Simulation summary

## InGaTe<sub>3</sub> (space group #36)
r2SCAN meta-GGA results
median energy of the optical transitions: 3.585 eV

## Sc2SiGeO7 (space group Imma)
r2SCAN meta-GGA results
remark: doubtful: two programs disagree under PBEsol
median energy of the optical transitions: 9.114 eV

## Sr<sub>2</sub>BiNbO<sub>6</sub> (space group #146), neutral O<sub>i</sub>, supercell of 30 atoms
TASK results
median energy of the optical transitions: 7.755 eV

## Mg2SbAsSe6 (space group R3)
r2SCAN+rVV10 results
median energy of the optical transitions: 4.617 eV

## TlLaInCuCl<sub>6</sub> (space group #146)
HSE06 hybrid DFT results
median energy of the optical transitions: 7.772 eV

## KAu2AsSe4 (space group I222)
TASK results
median energy of the optical transitions: 5.383 eV

## β-RuP<sub>4</sub> (space group #2)
r2SCAN+rVV10 results
median energy of the optical transitions: 4.323 eV

## ScBiGa<sub>4</sub>Al<sub>2</sub>N<sub>8</sub> (space group #6)
HSE06 hybrid DFT results
median energy of the optical transitions: 7.448 eV
energy of mixing from BiGa2AlN4 and ScGa2AlN4 in the Ama2 structure: 10.31 meV/atom

## Pb2Sn2SeTe3 (space group Cm)
HSE06 hybrid DFT results
median energy of the optical transitions: 2.063 eV

## SrZrO3 (space group Pnma)
DD-r2SCANH results
median energy of the optical transitions: 11.06 eV

## Ca<sub>2</sub>MgTe<sub>3</sub> (space group #71)
HSE06+BSE results
median energy of the optical transitions: 4.639 eV

## Sr<sub>2</sub>HfZrO<sub>6</sub> (space group #83)
HSE06 hybrid DFT results
median energy of the optical transitions: 9.920 eV

## Ca<sub>4</sub>SbTe<sub>2</sub>Br (space group #66)
sX-LDA results
median energy of the optical transitions: 4.825 eV

## BiInO<sub>3</sub> (space group #33)
HSE06+BSE results
median energy of the optical transitions: 5.903 eV

## Cs2NiBrCl5 (space group I4mm), I substituting for Cl (site 1 of 2), 5% I
EV93 results
median energy of the optical transitions: 3.280 eV

## Na<sub>3</sub>LiTi<sub>4</sub>Ir<sub>4</sub>Sn<sub>4</sub> (space group #215)
HSE06 hybrid DFT results
median energy of the optical transitions: 3.985 eV
energy of mixing from LiTiIrSn and NaTiIrSn in the F-43m structure: 6.130 meV/atom